DFT results

transition-state theory on rev-vdW-DF2//r²SCAN+rVV10 run on clean (100) facet of Cu, reaction MoCl5 → MoCl5* (between the inhibitors) at a full inhibitor layer of butanethiol (bound by BuSH → C4H9S* + ½ H2; 5.9 per nm²), less one molecule per cell,, 1.01 nm² cell, gas at 10 Pa (remark: not checked against measurements; from a constrained structure, not a true saddle; the adsorbed precursor is ionized, so this holds only at about one per cell; the inhibitors move aside, over an unknown barrier; the product can fall back, so it assumes a further step that takes 1 s; the reference layer relaxed to a lower form; the top may be a constrained point on the way into the layer; with estimated vibrations) finished: log10(r_net / s⁻¹) per site at 250 °C, competing reactions neglected = 1.5, log10(r_net / s⁻¹) per site at 400 °C, competing reactions neglected = -1.3, log10(r_net / s⁻¹) per site at 550 °C, competing reactions neglected = -3.4
transition-state theory on r²SCAN+rVV10 run on wurtzite CoO(0001) with 5.7 bridging OH per nm² (a model of cobalt's native oxide), reaction C4H12NOSi* + H2 → C4H13NOSi + H* at a full inhibitor layer of bis(dimethylamino)dimethylsilane (bound by SiMe2(NMe2)2 + H* → SiC4H12N* + C2H7N; 2.8 per nm²), 1.40 nm² cell, gas at 10 Pa (remark: this method missed its lab check on layers' densities and losses) finished: log10(r_net / s⁻¹) per site at 150 °C, competing reactions neglected = -10.5, log10(r_net / s⁻¹) per site at 250 °C, competing reactions neglected = -6.6, log10(r_net / s⁻¹) per site at 350 °C, competing reactions neglected = -4.0, log10(r_net / s⁻¹) per site at 450 °C, competing reactions neglected = -2.5
transition-state theory on ωB97M-V//r²SCAN+rVV10 run on amorphous HfO2 with 6.7 OH per nm², reaction O-H* + Hf(MeCp)2Me(OMe) → O-Hf(MeCp)2(OMe)* + CH4 (Hf(MeCp)2Me(OMe) = methoxo(methyl)bis(methylcyclopentadienyl)hafnium) at a full inhibitor layer of ethanol (bound by EtOH + OH* → C2H5O* + H2O; 5.9 per nm²), 1.19 nm² cell, gas at 10 Pa (remark: not checked against measurements; a higher saddle may lie on the way; a surface atom is drawn up, over an unknown barrier; an unconfirmed saddle; one patch of a glass that a learned potential made; with estimated vibrations) finished: log10(r_net / s⁻¹) per site at 150 °C, competing reactions neglected = -35.2, log10(r_net / s⁻¹) per site at 250 °C, competing reactions neglected = -29.4, log10(r_net / s⁻¹) per site at 350 °C, competing reactions neglected = -25.5
optB88-vdW//r²SCAN+rVV10 run on a-Si3N4 slab terminated by NH2 (4.3 nm⁻²) and NH (4.3 nm⁻²), tetrakis(dimethylamido)hafnium adsorbed on a full inhibitor layer of pinacolborane (bound by HBpin + H* → BC6H12O2* + H2; 1.7 per nm²), less one molecule per cell,, 1.16 nm² cell (remark: not checked against measurements; crowded by its periodic images; one patch of a glass that a learned potential made; the slab has a lower form) finished: energy of molecular adsorption, with negative values meaning bound = -1.46 eV